We ran DFT-r2SCAN on orthorhombic Na6ZnSe2S2 in Cmc21, #36 and found that its average distance from S to the nearest atom is 2.344 angstrom.
When monoclinic Sb4Se2STe3 in Cm, #8 is calculated with DFT-PBEsol, the average distance from S to the nearest atom is 2.620 angstrom and the average distance from Se to the nearest atom is 2.678 angstrom.
When monoclinic NbS2Br2 in C2/m, #12 is calculated with PBE+D3(BJ), the average distance from S to the nearest atom is 2.023 angstrom.